Crystal & Case & Method & E$_{HOMO}$ − E$_{vac}$ (atom side) [eV] & LUMO level, with the atom-side vacuum level as zero [eV] \\
\hline
one Mn atom on free-standing monolayer 1H-WSe2 with one W vacancy & where it lands from above, in a periodic sheet of 80 atoms & r²SCAN+rVV10 & -4.72 & -4.39 \\